Simulation summary

Crystal & Space group & System & Functional & Remark & Substitution energy [eV] \\
\hline
TiSi2 & P3212 & Ag substituting for Si, 1 in 18 & SOGGA & doubtful: it includes the strain energy of another functional's geometry & 2.8 \\
Co₃CuAl₄ & P4/mmm & Ge-on-Al substitution (13-fold site), 1 of 16 replaced & MACE-MPA-0 (machine-learned potential) & - & 1.1 \\
Pt₄SSe₅Te₂ & P3m1 & As-on-Se substitution (site 1 of 5), 1 of 15 replaced & r2SCAN+SOC & doubtful: it includes the strain energy of another functional's geometry & 0.1 \\
thortveitite-type manganous pyrophosphate & C2/m & Fe-on-Mn substitution, 1 of 8 replaced & DFT-HSE06 & not the ground state; doubtful: it includes the strain energy of another functional's geometry & 1.0 \\
MgZnRhO₄ & Imma & In-on-Zn substitution, 1 of 4 replaced & MACE-MPA-0 (machine-learned potential) & - & -0.7 \\
BaCo₂P₄ & I4/mmm & Cu-on-Co substitution, 1 of 8 replaced & DFT-r2SCAN & - & 0.4 \\
TiSn₃S₄Se₄ & Pm & Bi-on-Sn substitution (site 3 of 3), 1 of 6 replaced & PET-OMAD-S (machine-learned potential) & doubtful: it includes the strain energy of another functional's geometry & 1.1 \\
KLi₂SbSe₄ & I4̄2m & Br-on-Se substitution, 1 of 16 replaced & DFT-r2SCAN & - & -0.4 \\
Sc₃VO₇ & C222₁ & Mo-on-vanadium substitution, 1 of 4 replaced & DFT-PBEsol & - & 1.6 \\
Ca₃Ag₃As₂Sb & P31m & Au-on-Ag substitution, 1 of 18 replaced & optB88-vdW & doubtful: it includes the strain energy of another functional's geometry & -0.2 \\
PtN2 & Pa-3 & Be substituting for Pt, 1 in 8 & DFT-HSE06 & doubtful: it includes the strain energy of another functional's geometry & 1.4 \\
In₅AlSb₆ & P3m1 & S-on-Sb substitution (site 4 of 6), 1 of 18 replaced & DFT-r2SCAN & doubtful & 0.2 \\
SnSb₂Te₄ & R3̄m & W-on-Sb substitution, 1 of 8 replaced & DFT-HSE06 & doubtful: it includes the strain energy of another functional's geometry & 1.4 \\
AsP₃ & Cm & Sn-on-As substitution, 1 of 12 replaced & SevenNet-l3i5+D3(BJ) (machine-learned potential) & - & 0.0 \\
WSnS₄ & P3̄m1 & Se-on-S substitution (site 3 of 4), 1 of 24 replaced & DFT-PBEsol & doubtful: it includes the strain energy of another functional's geometry & 0.4 \\
MgCd3S3Se & Pm & I substituting for S (site 3 of 3), 1 in 12 & DFT-PBEsol & - & 1.3 \\
MgPb₄S₂Se₃ & Cm & Sb-on-Pb substitution (site 4 of 4), 1 of 12 replaced & DFT-PBEsol & - & 1.2 \\
Sc₆In₂O & Fm3̄m & Pb-on-In substitution, 1 of 8 replaced & DFT-HSE06 & - & 0.2 \\
ordered Ge₀.₁₂₅Si₀.₈₇₅ & I4̄2m & Sb-on-Si substitution (site 2 of 3), 1 of 28 replaced & r2SCAN+rVV10 & doubtful: it includes the strain energy of another functional's geometry & 1.1 \\
HfSnPtS₆ & - & Sb-on-Pt substitution in a sheet, 1 of 4 replaced & DFT (LDA) & doubtful: it includes the strain energy of another functional's geometry & 0.8 \\
La₂Co₅B₄ & Fmmm & Ru-on-Co substitution (site 1 of 3), 1 of 15 replaced & DFT-r2SCAN & - & -0.8 \\
V₅B₆ & Cmmm & Fe-on-vanadium substitution (site 2 of 3), 1 of 20 replaced & SevenNet-0 (machine-learned potential) & - & 0.9 \\
L12 PtNi₃ & - & Ta-on-Ni substitution, 1 of 24 replaced & r2SCAN+rVV10 & doubtful: it includes the strain energy of another functional's geometry & -1.4 \\
BaAuGe & P6₃/mmc & In-on-Au substitution, 1 of 8 replaced & DFT-PBEsol & doubtful & 0.1 \\
Y₂ScInN₄ & C2/m & Cd-on-In substitution, 1 of 4 replaced & r2SCAN+SOC & - & 1.7 \\
Ca₂Rh₄GaSn₃ & C222 & Bi-on-Sn substitution (4-fold site), 1 of 9 replaced & DFT-r2SCAN & - & 0.8 \\
TiTaSn₄ & I4/mcm & Hf-on-Ti substitution, 1 of 4 replaced & r2SCAN+SOC & doubtful: it includes the strain energy of another functional's geometry & 0.0 \\
KNbO3 & P4mm & Ru substituting for Nb, 1 in 8 & DFT-r2SCAN & - & 7.0 \\
ordered In₀.₆Al₀.₄P & C2/m & Zn-on-Al substitution, 1 of 6 replaced & DFT-HSE06 & doubtful: it includes the strain energy of another functional's geometry & 1.2 \\
CoPtNi₂ & P4mm & Ir-on-Pt substitution, 1 of 8 replaced & DFT-r2SCAN & - & 0.4 \\
PtN₂O₂ & R3̄m & Au-on-Pt substitution, 1 of 7 replaced & r2SCAN+rVV10 & - & 2.7 \\
wolframite-type ScTaO4 & P2/c & Pb substituting for Sc, 1 in 4 & AM05 & doubtful: it includes the strain energy of another functional's geometry & 7.3 \\